bromellite (beryllium oxide), selenium at the beryllium position, sublattice concentration 1/36; DFT-r2SCAN; lattice parameter a: 2.720 Å; c: 4.433 Å; average bond length at the dopant site (4 nearest neighbors): 2.056 Å; ΔV_atom/V_atom: 3.748 %
WTiO4 (space group Pmc21), (110) surface, 7.2 Å film; HSE12s+SOC (remark: doubtful: this k-mesh is coarse for a metal); IP: 4.99 eV
monoclinic Br6 Mn1 V2 (space group C2/m); DFT-r2SCAN (remark: not the ground state); net magnetization: 1.22 Bohr magnetons per atom
Ga2Al3As3Sb2 (space group I-4m2), (100) surface, 8.3 Å film; DFT-r2SCAN; IP: 5.03 eV
orthorhombic Ag4 Cu3 Pd3 (space group Cmmm); DFT-r2SCAN; density: 10.48 g/cm^3; avg. NN distance r_NN: 2.693 Å; lattice parameter a: 3.993 Å; length of lattice vector b: 19.70 Å; c: 3.792 Å; mean nearest-neighbour (NN) distance of copper for a coordination number of 12: 2.751 Å
orthorhombic Co3 Ir3 Ta1 W1 (space group Amm2), palladium at the iridium position (site 1 of 2), sublattice concentration 1/12; DFT-r2SCAN (remark: doubtful: the cells may be in different spin or electronic states, so their differences needn't come from the stated change); lattice parameter a: 4.317 Å; length of lattice vector b: 5.401 Å; c: 9.222 Å; average bond length at the dopant site (12 nearest neighbors): 2.682 Å; ΔV_atom/V_atom: 1.485 %
tetragonal Cu4 Mn1 Te4 (space group I-42m); DFT-PBEsol; density of electronic states g(E) within roughly 0.4 eV on either side of the Fermi level: 0.425 states/eV per atom; spin polarization near the Fermi level: 38.38 %; maximum spin magnetic moment on a single atom: 3.514 μB
Pd7Al (space group Fm-3m), neutral Pd vacancy (next to 2 Al and 10 Pd), 32-atom cell, Al-rich; DFT-HSE06 (remark: doubtful: it includes the strain energy of another functional's geometry); E_f: 0.84 eV
HfTiAuCu (space group P4mm), Co substituting for Cu, 12.5% Co; DFT-HSE06; density of electronic states g(E) within roughly 0.4 eV on either side of the Fermi level: 0.449 states/eV per atom
orthorhombic Fe1 K2 Na1 O3 (space group Cmme), bromine at the oxygen position (next to 1 Fe), sublattice concentration 1/12; r2SCAN+rVV10; substitution energy E_sub: 1.39 eV
monoclinic La1 Rh1 Sn2 (space group C2/m); vdW-DF3-opt2; density of electronic states g(E) within roughly 0.4 eV on either side of the Fermi level: 0.506 states/eV per atom
monoclinic Al8 Co3 Pt2 Rh1 (space group Cm); SevenNet-l3i5 (machine-learned potential); energy of mixing ΔE_mix (reference states: Co2PtAl4 and Rh2PtAl4, both in space group R-3m): -1.889 meV atom⁻¹
hexagonal Cu5Si (pentacopper silicide) (space group P-62m), (10-10) surface plane, 11.4 Å thick layer; HSE12s (remark: doubtful: it includes the strain energy of another functional's geometry); specific surface energy: 1.30 J/m2
Ta3WMn2, (101) film, about 12 Å thick ({310} on the underlying cubic axes); DFT-r2SCAN (remark: doubtful); work function φ: 4.04 eV
V2GaC (space group P63/mmc), F substituting for C, 1 in 8; DFT-r2SCAN; density of electronic states g(E) within roughly 0.4 eV on either side of the Fermi level: 0.602 states/eV per atom
BaAuZnIn (space group R3m), (11-20) surface, 9.1 Å film; DFT-PBEsol; work function φ: 3.27 eV